DFT results

Formula & Functional & Remark & C–C distance at the transition state (breaking bond) [Å] & ν‡ (magnitude of the imaginary frequency, fixed slab) [cm⁻¹] & Total net Bader charge of the adsorbed species in the TS geometry [e] & ZPE correction to the forward barrier [eV] \\
\hline
the reaction CCHCCCHCHCC* → CCCHCHCC* + CHC* on Rh(100) & rev-vdW-DF2 & the barrier may be too low, as DFT didn't follow the whole path & 1.93 & 278 & -1.17 & -0.08 \\